With HSE06 at r2SCAN's lattice, we obtain for a nearest-neighbor Ca_Hf–Si_Hf pair in monoclinic HfO2 (space group P2_1/c) (charge state -2, C1 symmetry) (remark: the structure may be metastable in r2SCAN) an interatomic distance d_Si–O from the defect Si, averaged over 3 adjacent O atoms of 1.649 Å.

With RPBE at r2SCAN's lattice, we obtain for a nearest-neighbor Si_Al–V_Al pair in sapphire (Al2O3) (charge state -2, C3 symmetry) an interatomic distance d_Si–O from the defect Si, averaged over 3 adjacent O atoms of 1.776 Å.